Calculated properties

## ZrTi3Si2 [No. 42]
r2SCAN results
net magnetic moment: 0.00 μB/atom

## Cd2Pt2O7 [No. 227]
r2SCAN results
net magnetic moment: 0.00 μB/atom

## LaYCu6Ga4Rh4O24 [No. 10]
r2SCAN results
shear modulus: 101 GPa
Young's modulus: 264 GPa

## ScCu2Si2 [No. 139], H interstitial defect
r2SCAN results
binding energy of one added H atom: -0.90 eV
volume that one added H atom takes up: 2.3 Å³
change of the cell's net moment with one H atom added: 0.00 μB

## InAlBr4 [Pnna]
HSE06 results
theoretical band gap: 4.43 eV

## 2H-CuFeO2
r2SCAN results
formation energy: -1.22 eV/atom
experiment: CuFeO2 (R-3m): formation enthalpy -127.3 kcal/mol (single crystal, 298 K)

## BaSc22C17 [No. 2]
r2SCAN results
net magnetic moment: 0.00 μB/atom

## HfZr2CTe [No. 62]
r2SCAN results
formation energy: -0.72 eV/atom

## Ho2Te3 [No. 12]
r2SCAN+D4 results
shear modulus: 16 GPa
Young's modulus: 40 GPa

## Ta2GeB2 [Pmmn], (001) surface
r2SCAN results
surface energy: 0.94 J/m2

## CsLa4Ni9ZnGe10 [No. 9]
r2SCAN results
volume: 18.9 Å³/atom

## Cs2BeTiS4 [No. 70]
r2SCAN results
formation energy: -1.55 eV/atom

## Hf2Pd7Pt6 [No. 193]
r2SCAN results
shear modulus: 68 GPa
Young's modulus: 185 GPa

## LaAg3Se3 [R-3]
r2SCAN+rVV10 results
volume: 24.6 Å³/atom

## CuReO4 [P21/c], (001) surface
r2SCAN+U+rVV10 results
surface energy: 0.29 J/m2

## LiCa2AlAs2Se [No. 10], neutral Se vacancy, at the Se-rich extreme
r2SCAN results
formation energy: 5.07 eV